PBEsol predicts that monoclinic Ba1 Ca1 Fe1 N2 in C2/m (remark: not the ground state) has a formation energy of -0.7 eV per atom.
LDA (VWN) gives a sheet of hexagonal titanium ditelluride (TiTe₂) in P6₃mc (4 ML) a density of states within about 0.2 eV of the Fermi level of 0.522 states/eV per atom.
LDA predicts that a Ga substitutional on Pt (Ga(Pt)) in rhombohedral Au2 Pt1 Sc4 Zn1 in R-3m (1/4 substitution) has a density of states within about 0.4 eV of the Fermi level of 0.809 states/eV per atom.
r2SCAN predicts that O substituting for N (site 3 of 3) in Ti2Nb2CN3 in P4mm (1 in 12) has a lattice constant a of 3.087 Å, a lattice constant c of 8.687 Å, a mean distance from the doped site to its 6 nearest neighbours of 2.300 Å and a change in volume per atom of 0.486 %.